Simulation summary

Compound; Case; Method; Remark; Total cross section for ionization by electron impact at 200 eV [Å²]; Total cross section for ionization by electron impact at 500 eV [Å²]; Total cross section for ionization by electron impact at 1000 eV [Å²]
gaseous SnF4(NCMe); name: (acetonitrile)tetrafluorotin; binary-encounter-Bethe (BEB) theory on Hartree-Fock orbitals with an ωB97M-V threshold; "not checked against measurements; its ionization threshold is unsure"; 10.5; 6.73; 4.24
gaseous PdF4; name: palladium tetrafluoride; binary-encounter-Bethe (BEB) theory on Hartree-Fock orbitals with an ωB97M-V threshold; "not checked against measurements; its ionization threshold is unsure; Hartree-Fock's electronic state may differ from DFT's"; 6.83; 4.69; 3.03